Simulation summary

Cr$_{2}$Hf$_{2}$WC$_{5}$ (space group R$\bar{3}$m, no. 166) by PBEsol -> N(E) within ~0.4 eV of E$_{F}$ 0.497 states/eV per atom, electron spin polarization in an energy window around E$_{F}$ 32.85 %, largest local magnetic moment (spin contribution) 1.595 Bohr magnetons
La$_{3}$Rh$_{18}$Ga$_{2}$Si$_{10}$ (space group C2, no. 5), dopants on nearby sites by rev-vdW-DF2 -> N(E) within ~0.4 eV of E$_{F}$ 0.390 states/eV per atom